r2SCAN+U gives NaCoF3 (Pnma) (at a temperature of 300 K) a phonon thermal conductivity of 2.6 W/m·K, a lattice thermal conductivity κ_l in the absence of isotopic disorder of 2.6 W/m·K, a κ_L at 100 nm grain size of 2.3 W/m·K, a phonon thermal diffusivity D_ph of 0.83 mm²/s, a volumetric specific heat at constant volume of 3.11 MJ/(m³ K) and an anharmonic linewidth/frequency (heat-capacity-weighted, %) of 5.2. r2SCAN gives calcium metagermanate wollastonite (at a temperature of 300 K) a phonon thermal conductivity of 2.7 W/m·K, a lattice thermal conductivity κ_l in the absence of isotopic disorder of 2.7 W/m·K, a κ_L at 100 nm grain size of 2.0 W/m·K, a phonon thermal diffusivity D_ph of 1.3 mm²/s, a volumetric specific heat at constant volume of 2.16 MJ/(m³ K) and an anharmonic linewidth/frequency (heat-capacity-weighted, %) of 3.9. r2SCAN+U predicts that KLiMn2Si4O12 (C2/m) (at a temperature of 600 K) has an a-axis phonon thermal conductivity κ_ph of 4.2 W/m·K, a lattice thermal conductivity along [010] of 4.6 W/m·K and a phonon thermal conductivity parallel to c of 0.76 W/m·K. r2SCAN+U gives CoPt2O6 (P-31m) (at a temperature of 600 K) (remark: metallic, and in good metals electrons carry most of the heat; the lattice part leaves out scattering by electrons, so may be too high) a phonon thermal conductivity of 9.4 W/m·K, a lattice thermal conductivity κ_l in the absence of isotopic disorder of 9.4 W/m·K, a κ_L at 100 nm grain size of 7.1 W/m·K, a phonon thermal diffusivity D_ph of 2.6 mm²/s, a volumetric specific heat at constant volume of 3.55 MJ/(m³ K) and an anharmonic linewidth/frequency (heat-capacity-weighted, %) of 1.4. r2SCAN predicts that Yb4OCl6 (P63mc) (at 300 K) has an a-axis phonon thermal conductivity κ_ph of 0.56 W/m·K, a lattice thermal conductivity along [010] of 0.56 W/m·K and a phonon thermal conductivity parallel to c of 0.60 W/m·K. r2SCAN predicts that CuSi2P3 (Cc) (at a temperature of 300 K) has a phonon thermal conductivity of 25 W/m·K, a lattice thermal conductivity κ_l in the absence of isotopic disorder of 25 W/m·K, a κ_L at 100 nm grain size of 7.0 W/m·K, a phonon thermal diffusivity D_ph of 13 mm²/s, a volumetric specific heat at constant volume of 1.91 MJ/(m³ K) and an anharmonic linewidth/frequency (heat-capacity-weighted, %) of 0.64. r2SCAN predicts that Ag2Cr2SbS6 (C2/m) (at a temperature of 300 K) has an a-axis phonon thermal conductivity κ_ph of 5.4 W/m·K, a lattice thermal conductivity along [010] of 4.9 W/m·K and a phonon thermal conductivity parallel to c of 5.4 W/m·K. r2SCAN predicts that antiperovskite tetramanganese nitride (Pm-3m) (at a temperature of 300 K) (remark: metallic, and in good metals electrons carry most of the heat; the lattice part leaves out scattering by electrons, so may be too high) has a phonon thermal conductivity of 20 W/m·K, a lattice thermal conductivity κ_l in the absence of isotopic disorder of 20 W/m·K, a κ_L at 100 nm grain size of 14 W/m·K, a phonon thermal diffusivity D_ph of 7.2 mm²/s, a volumetric specific heat at constant volume of 2.83 MJ/(m³ K) and an anharmonic linewidth/frequency (heat-capacity-weighted, %) of 0.40. r2SCAN+U gives FePO4·H2O (C2/c) (at a temperature of 600 K) an a-axis phonon thermal conductivity κ_ph of 3.5 W/m·K, a lattice thermal conductivity along [010] of 3.0 W/m·K and a phonon thermal conductivity parallel to c of 2.8 W/m·K. r2SCAN+U predicts that NiAlCrO4 (P41) (at a temperature of 300 K) has an a-axis phonon thermal conductivity κ_ph of 8.7 W/m·K, a lattice thermal conductivity along [010] of 8.7 W/m·K and a phonon thermal conductivity parallel to c of 10 W/m·K. r2SCAN gives pseudowollastonite-type barium germanate (at a temperature of 600 K) an a-axis phonon thermal conductivity κ_ph of 1.1 W/m·K, a lattice thermal conductivity along [010] of 1.2 W/m·K and a phonon thermal conductivity parallel to c of 1.6 W/m·K. r2SCAN gives Hf2ZrNi4Sb4 (I-42m) (at a temperature of 300 K) an a-axis phonon thermal conductivity κ_ph of 8.6 W/m·K, a lattice thermal conductivity along [010] of 8.6 W/m·K and a phonon thermal conductivity parallel to c of 8.0 W/m·K. r2SCAN gives La2SiO4(CN2) (P21/c) (at a temperature of 300 K) a phonon thermal conductivity of 1.4 W/m·K, a lattice thermal conductivity κ_l in the absence of isotopic disorder of 1.4 W/m·K, a κ_L at 100 nm grain size of 1.3 W/m·K, a phonon thermal diffusivity D_ph of 0.63 mm²/s, a volumetric specific heat at constant volume of 2.16 MJ/(m³ K) and an anharmonic linewidth/frequency (heat-capacity-weighted, %) of 3.9. r2SCAN+rVV10 gives MnInAlSe4 (I-4) (at a temperature of 600 K) an a-axis phonon thermal conductivity κ_ph of 2.0 W/m·K, a lattice thermal conductivity along [010] of 2.0 W/m·K and a phonon thermal conductivity parallel to c of 3.0 W/m·K. r2SCAN gives CaYO(BO3) (Pnma) (at a temperature of 300 K) an a-axis phonon thermal conductivity κ_ph of 3.8 W/m·K, a lattice thermal conductivity along [010] of 7.4 W/m·K and a phonon thermal conductivity parallel to c of 4.3 W/m·K. r2SCAN+U gives BiCrTiO6 (P42nm) (at 300 K) a phonon thermal conductivity of 9.8 W/m·K, a lattice thermal conductivity κ_l in the absence of isotopic disorder of 9.9 W/m·K, a κ_L at 100 nm grain size of 5.8 W/m·K, a phonon thermal diffusivity D_ph of 3.6 mm²/s, a volumetric specific heat at constant volume of 2.76 MJ/(m³ K) and an anharmonic linewidth/frequency (heat-capacity-weighted, %) of 1.6.